First-principles data

According to DFT (r2SCAN), Ti10Ga3Sb3 (Fmm2) has a magnetization M of 0.00 μB per atom.
According to an optimally tuned hybrid (PBE-based), Mg3HgSe4 (P-43m) has a tuned short-range Hartree–Fock exchange fraction of 35.8 % and a spatial spread of the Wannier orbital on which the hybrid functional is tuned of 3.14 Å².
At the r2SCAN+rVV10 level, a (001)-oriented SnBr2 surface (Pnma) shows a surface energy γ of 0.22 J/m².
At the r2SCAN0 level, SrDy2O4 (Pnma) (remark: 4f levels left out) shows a computed smallest valence-to-conduction band separation at the same k-point of 6.35 eV.
According to DFT (r2SCAN), KPtAg (Imma) has a shear modulus of elasticity of 34 GPa and a Young's modulus E of 88 GPa.
At the DFT (r2SCAN) level, a (101)-oriented MnFeSi2 surface (P2_1) shows an electron work function of 4.98 eV.
At the DFT (r2SCAN) level, Gd5Te7 (P-1) (remark: the magnetic order is undecided) shows a magnetization M of 0.00 μB per atom.
At the HSE06+D3 level, Sb8Te9 (R-3m) shows a magnetization M of 0.00 μB per atom.
According to Boltzmann equation in r2SCAN, with Hg's mass set to 112.4, MgHgZn2O4 (I-42m) (temperature: 300, mass of: Hg, mass: 112.4) has an average lattice thermal conductivity at 300 K (BTE, r2SCAN) with the atomic mass of one element changed of 4.66 W/m-K, a phonon thermal conductivity κph in the highest-κ direction at 300 K, from the Boltzmann equation with r2SCAN and a modified mass for one element of 5.37 W/m-K, a lattice thermal conductivity along the least conductive direction at 300 K (BTE, r2SCAN, one element's atomic mass modified) of 3.24 W/m-K, a r2SCAN-BTE phonon thermal conductivity anisotropy factor (highest/lowest direction) at 300 K after changing the atomic mass of one element of 1.66, an isotopically pure average lattice thermal conductivity at 300 K (r2SCAN, BTE, one element's mass changed) of 4.77 W/m-K and a r²SCAN BTE mode-averaged phonon linewidth normalized by frequency at 300 K with mass substitution on one element of 2.30 %.
At the DFT (r2SCAN) level, Zn2MnPd2O8 (C2/m) shows a B0 of 152 GPa.
According to Meep, on r2SCAN with the gap of HSE06, Ba2SrTeO6 (R-3) has a wire-grid polarizer extinction ratio at 193 nm of 5.1 dB and a wire-grid transmittance T at λ = 193 nm of 70 %.
At the hybrid DFT (HSE06) level, K2S3 (Cmc2_1) shows a computed smallest valence-to-conduction band separation at the same k-point of 2.43 eV.
At the Boltzmann equation in PBEsol level, BeSiSb2 (I-42d) (temperature: 300) shows an average phonon thermal conductivity at 300 K from Boltzmann transport with the PBEsol functional of 68.09 W/m-K, a lowest directional κL at 300 K from the PBEsol phonon Boltzmann transport equation of 66.76 W/m-K, a lattice thermal conductivity anisotropy κ_max/κ_min at 300 K (PBEsol, BTE) of 1.03, a PBEsol-BTE average phonon linewidth normalized by frequency at 300 K of 0.17 % and a coherence fraction κC/κL at 300 K (PBEsol, BTE) of 0.30 %.
According to DFT (r2SCAN), MgCdZn2S4 (I-42m) has a r2SCAN-BTE κl ∥ a at 300 K of 11.44 W/m-K, a b-axis lattice thermal conductivity at 300 K from the Boltzmann transport equation with r2SCAN of 11.44 W/m-K, a κL along c at 300 K (r2SCAN-BTE) of 10.19 W/m-K, a κ-weighted median phonon MFP (r2SCAN, BTE, 300 K) of 210.7 nm, an isotope-pure κph at T = 300 K, averaged over directions (BTE, r2SCAN) of 11.43 W/m-K and a 4-phonon to total scattering rate ratio for heat-carrying modes (phonon BTE, r2SCAN, 300 K) of 12.9 %.
At the Boltzmann equation in the hybrid HSE06 level, KNiGaF6 (P312) (remark: without scattering by spins) shows a max/min LTC anisotropy at 300 K (DFT-HSE06 + BTE) of 3.66, a lattice contribution to the thermal conductivity at 300 K, minimized over direction (Boltzmann equation, HSE06 hybrid functional) of 1.08 W/m-K and a HSE06-BTE ⟨κl⟩ at 300 K of 3.00 W/m-K.
According to DFT (r2SCAN), a (11-20)-oriented Ta2Cr3Si surface (P6_3/mmc) (ISPIN = 1) has an electron work function of 3.95 eV.
At the HSE06, on the structure from r2SCAN+rVV10 level, LiHgI3 (Cmc2_1) shows a high-frequency dielectric constant (HSE06) of 4.56.
According to r2SCAN+DMFT at 600 K with a fixed double counting, β-MnB has a T_vis of a 10 nm metal film from DMFT of 28 %, a paramagnetic gap from the DMFT optics calculation of 0.0 eV, a conductivity spectral weight from 0 to 0.5 eV in DMFT, normalised to its band-theory value of 71 %, an absorption coefficient at a wavelength of 5000 nm from dynamical mean-field theory of 32.8 per μm, a reflectivity at 5000 nm (DMFT) of 86 % and a DMFT solar absorptance of a flat surface of 42.6 %. In experiments on it, the band gap is 0 eV (a metal, no gap).
At the DFT (r2SCAN) level, Sc5Re2C7 (Cmmm) shows a B0 of 190 GPa.
At the DFT (r2SCAN) level, monoclinic Cu2SiS3 shows a κL along the highest-κ direction at 300 K (r2SCAN, BTE) of 5.06 W/m-K.
At the DFT (r2SCAN) level, a (10-2)-oriented Dy2Hg3 surface (P2_1/m) shows an electron work function of 3.48 eV.
At the DFT (r2SCAN) level, La3ZnGe3 (Imm2) (remark: the magnetic order is undecided) shows a magnetization M of 0.00 μB per atom.
According to DFT (r2SCAN), Ti6Al2C (Fm-3m) has a median-to-maximum ratio of the plasma frequencies along the three principal axes of 1, a solar absorptivity of a planar surface of 46 %, a daylight transmittance at a film thickness of 200 nm of 0.00 %, a plasmonic quality factor −ε1/ε2 at 555 nm of 0.00, a reflectance R at λ = 555 nm of 48 % and a polarization contrast in reflectance at 555 nm of 0 points.
At the DFT (r2SCAN) level, a (221)-oriented CaCu4P2 surface (P4_2/mnm) shows a surface energy γ of 1.04 J/m².
According to r2SCAN+rVV10, a (131)-oriented Rb2Zn3SiP4 surface (C222) (remark: may be polar) has a surface energy γ of 0.53 J/m².
At the Meep, on r2SCAN with the gap of HSE06 level, rocksalt ZnS (Fm-3m) shows a metalens zone efficiency at 633 nm of 77.9 %.
At the linear response in r2SCAN level, Ti4CuO2 (Cmcm) shows an electron-phonon coupling constant λ of 0.61.
According to HSE06+D3, CuZn2GaTe4 (I-42m) has a computed smallest valence-to-conduction band separation at the same k-point of 1.91 eV, a calculated density of 5.98 g/cm³ and a decomposition energy ΔEd (compound minus competing phases) of 4 meV atom⁻¹.
According to Boltzmann equation in r2SCAN, with Ge's mass set to 118.7, Sc2GeTe4 (C2/m) (temperature: 300, grain: 50, mass of: Ge, mass: 118.7) has a mean phonon thermal conductivity κph for 50 nm grains at 300 K from the Boltzmann transport equation with r2SCAN force constants and an altered mass for one atomic species of 0.64 W/m-K.
At the r2SCANh level, BaZn(CO3)2 (R-3) shows an atomic volume of 12.3 Å3/atom.
According to a fit to the RPA's screening (on r2SCAN's bands), Li2C6N9H2Cl (P1) has a screening wavenumber of 1.30 Å⁻¹.
At the derived from AMSET without the carriers' screening of phonons (r2SCAN's bands fitted to HSE06's, with spin-orbit coupling), and from the phonons' Boltzmann equation (r2SCAN) level, Ba2InTaO6 (Fm-3m) shows a maximum p-type thermoelectric figure of merit at 900 K (κL scaled from 300 K) of 0.283.